compound & system & theory & remark & lattice thermal conductivity at 300 K (1e21 defects/cm³) [W/(m K)] \\
\hline
zinc-blende carborundum & H_C, relaxed off-site H, interstitial–vacancy-like configuration, defect charge +1, excluding scattering by free electrons and holes & PBEsol (partly with r²SCAN force constants) + T-matrix and Boltzmann transport & the same calculation in r2SCAN missed its lab check on dopants that give free carriers; the defect's scattering is probably a little low; may not be converged in the phonon mesh; rough, as it's largely extrapolated to long waves; from a small supercell, whose images affect the defect strongly & 58.3 \\